- hafnium germanate (HfGeO4) [No. 12]: r²SCAN (remark: without LO-TO splitting) top optical phonon 936 cm⁻¹
- ordered Ta0.25Nb0.75Mo [No. 47]: GGA-PBEsol lowest optical phonon at the zone centre (negative if imaginary) 92.58 cm⁻¹, electron-phonon coupling constant λ 0.273, electrons' mean free path at 300 K 15.69 nm